We ran PET-OMat-S (machine-learned potential) on NaAlSe2 in C2/c, #15 and found that its ΔHf is -1.04 eV/atom. When HfTi2Re in Immm is calculated with DFT-r2SCAN, the ΔHf is -0.28 eV/atom. When CuYSn in P63mc, #186 is calculated with DFT-HSE06, the ΔHf is -0.73 eV/atom. When ZnCdInPN4 in Pc, #7 is calculated with PET-OMat-S (machine-learned potential), the ΔHf is -0.21 eV/atom. When CaCuF4 in P21/c, #14 is calculated with WC (remark: doubtful: it includes the strain energy of another functional's geometry), the ΔHf is -2.65 eV/atom. We ran RPA@r2SCAN on BeMgSe2 in P-4m2, #115 and found that its ΔHf is -1.19 eV/atom. We ran PBEsol+D3(BJ) on Cs3RbAg2P2 in Pm, #6 and found that its ΔHf is -0.43 eV/atom. When K2Ca2I5Br in P1, #1 is calculated with r2SCAN+rVV10, the ΔHf is -2.06 eV/atom. When SrLaAgAl in F-43m, #216 is calculated with LAK, the ΔHf is -0.25 eV/atom. When LiGaSSe in Cm, #8 is calculated with rVV10, the ΔHf is -0.90 eV/atom. We ran DFT-r2SCAN on BaMgAg in P4/nmm and found that its ΔHf is -0.19 eV/atom. We ran optB88-vdW on HfTa3Rh4 in Cm, #8 (remark: doubtful: it includes the strain energy of another functional's geometry) and found that its ΔHf is -0.53 eV/atom. We ran DFT (LDA) on HfTiSi in Ima2, #46 (remark: doubtful: it includes the strain energy of another functional's geometry) and found that its ΔHf is -0.72 eV/atom. We ran DFT (LDA) on AuAsO4 in C2/c and found that its ΔHf is -0.90 eV/atom. We ran r2SCAN+SOC on MgInZr8Au2 in I4/mmm (remark: doubtful: it includes the strain energy of another functional's geometry) and found that its ΔHf is -0.32 eV/atom. When PdNi3Ge2 in P4mm, #99 is calculated with DFT (LDA), the ΔHf is -0.40 eV/atom. We ran AM05 on Ca2Zn2S3Se in Pm, #6 and found that its ΔHf is -1.25 eV/atom. We ran r2SCAN+SOC on TlGa2AlAs4 in I-42m, #121 and found that its ΔHf is -0.36 eV/atom. We ran DFT-HSE06 on ScAlSi in P-62m (remark: doubtful: it includes the strain energy of another functional's geometry) and found that its ΔHf is -0.58 eV/atom. We ran PET-MAD-S 1.6 (machine-learned potential) on CsGaF4 in P4/mmm and found that its ΔHf is -3.04 eV/atom. We ran DFT-HSE06 on SrCa2Ga3 in P4/mmm, #123 and found that its ΔHf is -0.37 eV/atom. When YSeF in Pnma, #62 is calculated with DFT-HSE06 (remark: doubtful: it includes the strain energy of another functional's geometry), the ΔHf is -3.12 eV/atom. We ran PET-OMat-S (machine-learned potential) on Ca4NBiTe in Cmcm and found that its ΔHf is -1.18 eV/atom. When Ti2AlN in R3m, #160 is calculated with r2SCAN+rVV10, the ΔHf is -1.31 eV/atom.